First-principles data

## molybdenum in Im3̄m, No. 229, Zn impurity on the (110) surface, (5 4 1̄) vicinal slab, no reconstruction, steps ∥ [11̄1], terraces 11.5 Å across, 1 step-bound Zn adatom/8.1 Å of step
DFT-PBEsol results
remark: converged only to about 0.04 eV
work function change relative to the clean surface: 0.01 eV